DFT results

| compound | case | method | remark | result |
|---|---|---|---|---|
| hydroxylated monoclinic HfO2(-111), with 2.3 terminal OH and 2.3 bridging OH per nm² | reaction O-H* + RuO4 → O-RuO3(OH)*, 1.31 nm² cell, gas at 10 Pa | transition-state theory on r²SCAN+rVV10 | this method missed its lab check on sticking probabilities; a lower path may exist; the adsorbed and transition states count from slightly different forms of the surface; the reference surface relaxed to a lower form; the surface rearranged as it relaxed | Arrhenius activation energy of the reaction from the adsorbed state (250 °C) 1.10 eV; log10 of the prefactor of the reaction from the adsorbed state in s⁻¹ (250 °C) 13.1; log10 of the rate constant of the reaction from the adsorbed state in s⁻¹ (250 °C) 2.5; log10 of the forward rate per site in s⁻¹, ignoring the reverse reaction (250 °C) 2.2 |
| W(110) + (2×1)-O(3-fold hollow) at θ = 1/2 | reaction Ru(EtCp)2 → C14H17Ru* + H* (by C-H scission, on the surface's metal atoms; Ru(EtCp)2 = bis(ethylcyclopentadienyl)ruthenium) at a full inhibitor layer of (dimethylamino)trimethylsilane (bound by SiMe3(NMe2) → SiC3H9* + C2H6N*; 1.2 per nm²), less one molecule per cell,, 1.70 nm² supercell, gas pressure 10 Pa | transition-state theory on r²SCAN+rVV10 | not checked against measurements; with estimated vibrations | Arrhenius activation energy of the reaction from the adsorbed state (250 °C) 0.60 eV; log10 of the prefactor of the reaction from the adsorbed state in s⁻¹ (250 °C) 13.5; log10 of the rate constant of the reaction from the adsorbed state in s⁻¹ (250 °C) 7.7; log10 of the reverse rate constant in s⁻¹ (250 °C) 6.4; log10 of the reaction probability per collision (250 °C) -0.6 |
| α-cristobalite SiO2(101) with 4.9 Si-H per nm² | reaction Si-H* + RuO4 → Si-(RuO4·H)*, 1.63 nm² cell, gas at 10 Pa | transition-state theory on HSE06-D3(BJ)//r²SCAN+rVV10 | r2SCAN+rVV10 missed its lab check on sticking probabilities; a lower, reacted state exists | Arrhenius activation energy of the reaction from the adsorbed state (250 °C) 0.37 eV; log10 of the rate constant of the reaction from the adsorbed state in s⁻¹ (250 °C) 8.4; log10 of the reverse rate constant in s⁻¹ (250 °C) -24.9; log10 of the reaction probability per collision (250 °C) -4.0 |
| pristine Cu(100) | reaction HfCp(NMe2)3 → Hf(NMe2)3* + C5H5* (HfCp(NMe2)3 = (cyclopentadienyl)tris(dimethylamido)hafnium), 1.01 nm² supercell, gas pressure 10 Pa | transition-state theory on rev-vdW-DF2//r²SCAN+rVV10 | this method missed its lab check on sticking probabilities; a higher saddle may lie on the way; crowded by its periodic images; the adsorbed molecule has a nearly broken bond; with estimated vibrations | Arrhenius activation energy of the reaction from the adsorbed state (250 °C) 0.86 eV; log10 of the rate constant of the reaction from the adsorbed state in s⁻¹ (250 °C) 2.6; log10 of the forward rate per site in s⁻¹, ignoring the reverse reaction (250 °C) -1.3 |
| clean (100)-oriented TiN surface | reaction [C4H10O3P]* + Mo(CO)6 → [C4H10O3P]Mo(CO)5* + CO at a full inhibitor layer of butylphosphonic acid (bound by BuPO3H2 → PC4H10O3* + ½ H2; 5.6 per nm²), less one molecule per cell,, 1.78 nm² supercell, gas pressure 10 Pa | transition-state theory on rev-vdW-DF2//r²SCAN+rVV10 | not checked against measurements; from a constrained structure, not a true saddle; its electronic state is in doubt; with estimated vibrations | Arrhenius activation energy of the reaction from the adsorbed state (250 °C) 4.05 eV; log10 of the rate constant of the reaction from the adsorbed state in s⁻¹ (250 °C) -28.4 |
| pristine Ru(0001) | reaction [C2H3O2]* + Ru(acac)2(CO)2 → [C2H3O2]Ru(acac)2(CO)* + CO (Ru(acac)2(CO)2 = bis(acetylacetonato)dicarbonylruthenium) at a full inhibitor layer of acetic acid (bound by AcOH → C2H3O2* + ½ H2; 7.6 per nm²), less one molecule per cell,, 1.57 nm² supercell, gas pressure 10 Pa | transition-state theory on rev-vdW-DF2//r²SCAN+rVV10 | not checked against measurements; an unconfirmed saddle; the top may be a constrained point on the way into the layer; with estimated vibrations | Arrhenius activation energy of the reaction from the adsorbed state (250 °C) 2.88 eV; log10 of the rate constant of the reaction from the adsorbed state in s⁻¹ (250 °C) -16.4; log10 of the reverse rate constant in s⁻¹ (250 °C) 2.7; log10 of the reaction probability per collision (250 °C) -28.9 |